DFT results

[r²SCAN+rVV10] Hf3Zr3FeSe2 [No. 189], periodic 1/1 multilayer: formation energy = -0.71 eV per atom
[DFT-r2SCAN] K2NbCl2Br4 [No. 12]: formation energy = -1.68 eV per atom
[DFT-r2SCAN] KRbInCuCl6 [No. 166], periodic 2/2 multilayer: formation energy = -1.58 eV per atom
[DFT-r2SCAN] SrPd2Al [No. 59]: formation energy = -0.79 eV per atom
[DFT (LDA)] HfScGa4 [Pmmm], 1 + 1 superlattice (remark: doubtful: it includes the strain energy of another functional's geometry): formation energy = -0.50 eV per atom
[DFT-PBEsol] TaCoNiAl [No. 166], periodic 2/2 multilayer: formation energy = -0.46 eV per atom
[MS1] HfTiAs [Cmm2], 2 + 2 superlattice (remark: doubtful: it includes the strain energy of another functional's geometry): formation energy = -0.80 eV per atom
[vdW-DF3-opt1] Ta2GaC [R3m] (remark: doubtful: it includes the strain energy of another functional's geometry): formation energy = -0.57 eV per atom
[DFT-r2SCAN] WRh2Cu [No. 139]: formation energy = -0.16 eV per atom
[DFT-PBEsol] Sr4Pt2AuZn [No. 187]: formation energy = -0.55 eV per atom
[DFT-r2SCAN] ZnPd3 [No. 194] (remark: doubtful: it includes the strain energy of another functional's geometry): formation energy = -0.31 eV per atom
[DFT-r2SCAN] TaNbN2 [Pmm2], 2 + 2 superlattice: formation energy = -1.38 eV per atom